{"compound": "MgO", "system": "point defect N_{O}, charge +2, spin 1/2, about C2v symmetry, nucleus: Mg with 5 O at 2.01 to 2.11 Å and 1 N at 2.33 Å, 2.33 Å from the atom with the most spin, mean of 2 alike", "method": "HSE", "remark": "this charge is never the stable one; the isotropic part lacks core polarization", "²⁵Mg A-tensor eigenvalue closest to zero [MHz]": 0.28, "²⁵Mg principal hyperfine coupling constant of intermediate magnitude [MHz]": 0.33, "²⁵Mg principal hyperfine coupling constant of largest magnitude [MHz]": -2.70}